Computed values

## N occupying the oxygen site in underdense a-InGaZnO<sub>4</sub> (ρ = 5.24 g cm⁻³), O site originally coordinated by two Ga at 1.81 and 1.85 Å and one Zn at 2.01 Å
HISS results
remark: a learned potential made the glass; not checked against measurements, and a related check on crystals missed; a single hole may be bound too weakly; one site in one model; may include the glass's own relaxation
donor level (+1/0) below E<sub>c</sub>: 1.84 eV
donor level (+1/0) above E<sub>v</sub>: 1.54 eV